{"compound": "Tl2NdPmSe4", "space_group": "P2/m", "method": "r²SCAN+rVV10 shifted to the HSE06 gap", "index of refraction for b-polarized light (589 nm)": 2.98, "refractive index na at 589 nm": 2.99, "refractive index at 589 nm normal to the ab plane": 3.04}
{"compound": "Ba2RhAg", "space_group": "R3m", "method": "r²SCAN+rVV10", "real part of the dielectric function at 633 nm": 2.7, "ε2 at 633 nm": 13}
{"compound": "Ca2MgI6", "space_group": "P-31m", "method": "r²SCAN+rVV10 shifted to the HSE06 gap", "energy at which direct absorption first reaches 1 per micrometre [eV]": 4.64, "calculated E_onset − Eg [eV]": 0.29, "energy at which direct absorption first reaches 10 per micrometre [eV]": 5.07, "α_dir(589 nm) [per μm]": 0.00, "η_max of an ideal 0.5 μm thick solar cell (direct transitions only) [%]": 0.0}
{"compound": "YZr2", "space_group": "Cmcm", "method": "r2SCAN", "ρλ figure of merit along the worst transport axis [×10⁻¹⁶ Ω m²]": 23.7}